crystal	case	method	remark	E(solute at its most stable site on either fracture surface) − E(solute on a substitutional site in bulk Ru) [eV]
hcp-Ru STGB (10-12)[1-210] with P solute	Γ = 1/0.69 atoms/nm²	r2SCAN	not checked against measurements	-3.23